V_N near the Al2O3/GaN(0001) interface, GaN (0001) Ga-face against Al2O3, interface 1, 1.5 Å into GaN, site bonded to 4 Ga; HSE06 (remark: one site in one model; the defect moves or rebonds away from this site; includes a wider rearrangement of the stack; not converged with the cell's size; this method missed its lab check); effective Hubbard correlation energy U of the defect at charge +2 -1.13 eV